DFT results

Task: estimate the rev-vdW-DF2 result for solid Gd(C11H21Si2)3 (C11H21Si2 has SMILES C[Si](C)(C)c1cc[c-]([Si](C)(C)C)c1) (hypothetical molecular crystal isostructural with its yttrium counterpart, space group P21/c, 4 formula units per primitive cell).
Answer: density 1.281 g/cm³ and lattice constant along the unique axis 13.529 Å

Task: estimate the DFT-PBEsol result for the amorphous phase of Al2La (structure obtained by quenching the liquid) (remark: a learned potential made the glass).
Answer: density 4.48 g/cm³ and volume change from the Fd-3m crystal with as many atoms (uncertain by 0.5 points or more) 9.3 %

Task: estimate the rev-vdW-DF2 result for solid Co(C9H21Si2)2 (C9H21Si2 has SMILES C[Si](C)(C)C=C[CH-][Si](C)(C)C) (molecular crystal, SG P21/c, 4 f.u./primitive cell).
Answer: density 1.124 g/cm³ and lattice constant along the unique axis 10.208 Å

Q: What does DFT-PBEsol give for amorphous Ti72W18N10 (melt-quenched) (remark: a learned potential made the glass)?
A: The density is 7.47 g/cm³.

Q: What does r2SCAN+rVV10 give for (Ga, P) co-doped monoclinic Hf0.5Zr0.5O2 (P21/c) with 9.38% Ga and 9.38% P on the cation sites (stress-free, Hf13Zr13Ga3P3O64 SQS supercell, one configuration)?
A: The density is 7.245 g/cm³ and the effective polar phonon frequency is 343 cm-1.

Task: estimate the rev-vdW-DF2 result for solid Re(C10H15)(CO)3 (C10H15 has SMILES CC1=C(C)CC(C)=C(C)[CH-]1) (hypothetical molecular crystal isostructural with its manganese counterpart, space group P21/c, 4 formula units per primitive cell).
Answer: density 2.022 g/cm³, lattice constant along the unique axis 9.224 Å and lowest optical phonon wavenumber at Γ 18 cm-1

Q: What does rev-vdW-DF2 give for solid La(C12H22NO2)3 (C12H22NO2 has SMILES CCC(C=C([O-])C(C)(C)C)=NCCOC) (hypothetical molecular crystal isostructural with its neodymium counterpart, space group P-1, 2 formula units per primitive cell)?
A: The density is 1.294 g/cm³.

Q: What does DFT-PBEsol give for randomly distributed W_Mo substitutional defects in molybdenum (Im-3m, cubic) (25.0 defects per 100 lattice sites)?
A: The density is 12.8 g/cm³ and the volume change from the perfect crystal with as many sites (uncertain by 0.5 points or more) is 0.6 %.